Simulation summary

Crystal & Space group & System & Functional & Remark & net magnetic moment μ [Bohr magnetons per atom] \\
\hline
(110)-oriented tetragonal Hf$_2$CrRh surface & P4/mmm & 6.8 Å thin film & DFT (PBEsol) & - & 0.55 \\
monoclinic FeCo$_2$Pd$_3$ & Cm & - & DFT (PBEsol) & - & 1.23 \\
(001)-oriented monoclinic ScCr$_2$Te$_4$ surface & C2/m & 12.2 Å thin film & DFT-LDA & - & 0.98 \\
tetragonal Hf$_4$MnFe$_3$ & P4/mmm & - & PBEsol+SOC & - & 0.00 \\
Ru3Rh3Co2 & R-3m & - & DFT (PBEsol) & - & 0.41 \\
(110)-oriented cubic TiMnFeAl surface & F$\bar{4}$3m & 8.2 Å thin film & GAM & doubtful & 0.86 \\
triclinic YScCuS$_2$Te$_2$O$_{14}$ & P1 & - & optPBE-vdW & - & 0.05 \\
orthorhombic CuFeCoSn$_2$ & Pmma & - & vdW-DF2 & - & 0.29 \\
L12 Ni3Fe & Pm-3m & (311) surface, 4.2 Å film & optPBE-vdW & - & 1.23 \\
Mn$_2$Ga$_2$Sn & - & (0001)-oriented film, thickness ≈ 15 Å, indices referred to the ordered cell, Pb substituted for the outermost Ga & vdW-DF2 & - & 0.90 \\
Pd2Ni & P-1 & - & EV93 & - & 0.48 \\
orthorhombic Gd$_3$Pd$_3$CdSn$_2$ & Amm2 & - & DFT (PBEsol) & - & 2.38 \\